Simulation summary

At the r²SCAN on r²SCAN+rVV10 geometries level, one NH3 molecule in amorphous SiC:H with a hydrogen content of 42 at.% (simulation cell Si40C44H60) (energetically preferred site in one glass model, centered 2.42 Å from the nearest atom of the unperturbed network, closest approach H–H at 1.77 Å) (remark: not checked against measurements; the glass is a bond-switching model) shows an E_sol (vs. free gas, < 0 if bound) of -0.13 eV.
According to r²SCAN+rVV10 on rescaled r²SCAN geometries, O trapped at a vacancy in Au [Fm-3m] (O next to 3 Au, including the vacancy's formation, O taken from H2O with release of H2) (remark: not checked against measurements) has a solution energy E_sol excluding zero-point energy of 3.75 eV and a heat of solution with the ZPE correction calculated in r2SCAN of 3.50 eV.
According to r²SCAN+rVV10 on rescaled r²SCAN geometries, boron in an interstitial position in cubic Rh [Fm-3m, cubic] (energetically favored site, boron surrounded by 6 Rh, supplied by B2H6 decomposition giving off H2) (remark: the same calculation in r2SCAN missed its lab check on heats of solution) has a solution energy E_sol excluding zero-point energy of -0.12 eV and a heat of solution with the ZPE correction calculated in r2SCAN of -0.45 eV.
At the rev-vdW-DF2 on r²SCAN+rVV10 geometries level, one H2 molecule in non-crystalline MgSiO3 (site of lowest insertion energy in one supercell, nearest atom of the unperturbed glass 2.45 Å from its center, tightest contact H–Mg 2.43 Å) (remark: not checked against measurements; a learned potential made the glass) shows an E_sol (vs. free gas, < 0 if bound) of -0.08 eV.
According to PBEsol on r²SCAN geometries, tungsten on the tantalum site in trigonal Ta2N [P-31m, trigonal] (remark: not checked against measurements) has a solution energy of W relative to bulk W and bulk Ta of 1.27 eV.
At the PBEsol on rescaled r²SCAN geometries level, interstitial H in TiAl3 [I4/mmm] (most stable site, H taken from H2 gas) (remark: not checked against measurements) shows a solution energy E_sol excluding zero-point energy of -0.04 eV and a heat of solution with the ZPE correction calculated in r2SCAN of 0.00 eV.
According to r²SCAN, cobalt on the nitrogen site in trigonal Nb2N [P-31m, trigonal] (lowest of the nonequivalent sites, elemental-reference or zero-vacancy-energy bounds for the rich limits, equilibrium with other compounds disregarded) (remark: not checked against measurements) has an E_sol(Co), Nb-rich, μ_Co = E_bulk(Co) of 2.53 eV and an E_sol(Co), N-rich, μ_Co = E_bulk(Co) of 5.68 eV.
According to optB86b-vdW on r²SCAN geometries, manganese on the aluminum site in cubic NiAl [Pm-3m, cubic] (remark: not checked against measurements) has a solution energy of Mn relative to bulk Mn and bulk Al of 1.19 eV.
According to r²SCAN on r²SCAN+rVV10 geometries, one Kr atom in amorphous ZrO2 (at one cell's lowest site, centred 1.62 Å from the nearest atom of the undisturbed glass, closest contact Kr to O 2.70 Å) (remark: not checked against measurements; a learned potential made the glass; bonds of the glass change) has an E_sol (vs. free gas, < 0 if bound) of 2.89 eV.
According to r²SCAN, interstitial La in amorphous Al2SiO5 (q = +1, midgap Fermi level, mean over the most stable site in each supercell) (remark: not checked against measurements; a learned potential made the glass) has a solution energy with respect to elemental bulk La of -2.08 eV and a solution energy relative to a free lanthanum atom of -6.01 eV.
At the r²SCAN+rVV10 level, one CO2 molecule in low-k organosilicate glass (SiCOH) with a 1:1 CH3:Si ratio (Si22C22O33H66 supercell) (site of lowest insertion energy in one supercell, nearest atom of the unperturbed glass 2.37 Å from its center, tightest contact O–H 2.54 Å) (remark: not checked against measurements; the glass is a bond-switching model) shows an E_sol (vs. free gas, < 0 if bound) of -0.34 eV and a solution-energy zero-point correction ΔE_ZPE of 0.02 eV.
At the optB86b-vdW on r²SCAN geometries level, platinum on the titanium site in tetragonal TiAlN2 [I41/amd, tetragonal] (chemically ordered alloy) (remark: not checked against measurements) shows a solution energy of Pt relative to bulk Pt and bulk Ti of 6.76 eV.
At the optB86b-vdW on r²SCAN geometries level, copper on the carbon site in cubic TaC [Fm-3m, cubic] (remark: not checked against measurements) shows a Cu impurity formation energy, referenced to bulk Cu and diamond of 3.17 eV.
According to RPBE on r²SCAN geometries, titanium in an interstitial position in tetragonal MoSi2 [I4/mmm, tetragonal] (remark: not checked against measurements; may not be converged with the cell's size) has a Ti defect formation energy (reference: elemental bulk Ti) of 5.53 eV.
At the r²SCAN on r²SCAN+rVV10 geometries level, one CH4 molecule in methylated silica glass (SiCOH) with three Si atoms per methyl group (simulation cell Si30C10O55H30) (energetically preferred site in one glass model, centered 2.38 Å from the nearest atom of the unperturbed network, closest approach H–H at 2.27 Å) (remark: not checked against measurements; the glass is a bond-switching model) shows an E_sol (vs. free gas, < 0 if bound) of -0.04 eV.
According to HSE06 on r²SCAN geometries, an extra Mg atom in hydrogenated amorphous silicon carbide (SiC:H) with 42% H (q = +1, midgap Fermi level, mean over the most stable site in each supercell) (remark: not checked against measurements; the glass is a bond-switching model; charge or spin leaves the guest in some cells) has a solution energy relative to a free magnesium atom of 0.65 eV.